Computed values

Q: What does PBE+D3(BJ) give for trigonal ordered TlGaS₀.₅Se₁.₅ in P3m1, #156?
A: The cell length a is 3.912 Å and the unit-cell parameter c is 16.20 Å.